Simulation summary

| crystal | space group | method | vib. free energy (50 K) [meV per atom] | vib. free energy (100 K) [meV per atom] | vib. free energy (200 K) [meV per atom] | vib. free energy (298 K) [meV per atom] | vib. free energy (600 K) [meV per atom] | vib. free energy (1000 K) [meV per atom] |
|---|---|---|---|---|---|---|---|---|
| IrZnBa₂O₆ | Fm3̄m | DFT-r2SCAN | 53 | 51 | 38 | 17 | -87 | -281 |
| MgCO₃ | P321 | DFT-r2SCAN | 111 | 110 | 105 | 94 | 31 | -100 |
| CuCr(PO4)2 | P21/m | r2SCAN+U | 91 | 90 | 84 | 72 | 4 | -137 |
| SrCO₃ | P2₁/m | DFT-r2SCAN | 96 | 94 | 83 | 66 | -20 | -184 |
| Ir₃Ca₅O₁₂ | P6̄2m | DFT-r2SCAN | 64 | 63 | 55 | 40 | -45 | -212 |
| Cr₂GaRbO₈ | C2/m | DFT-r2SCAN | 74 | 71 | 60 | 41 | -52 | -229 |
| MnGeO₃ ilmenite | - | r2SCAN+U | 71 | 70 | 62 | 48 | -31 | -191 |
| Cr₂Sr₃Ge₃O₁₂ garnet | - | r2SCAN+U | 70 | 69 | 61 | 46 | -35 | -197 |